CuFeSeTe (Pmm2) by rev-vdW-DF2 → formation enthalpy -0.13 eV per atom
trigonal Al3As2Sb (P3m1), (11-20) plane strained biaxially by -3% by PBE+D3 → ΔE vs. the undeformed cell 19.06 meV atom⁻¹, average in-plane stress (tensile positive) -4.072 GPa